compound	symmetry	system	functional	result
Sn2S3Se	Imm2	under biaxial strain of +0.75% in the (001) plane	PET-OMat-S (machine-learned potential)	atomic volume 25.4 Å³/atom
AlGaN2	P3m1	-	optB86b-vdW	reciprocal of the direction-averaged inverse hole effective mass 0.658 mₑ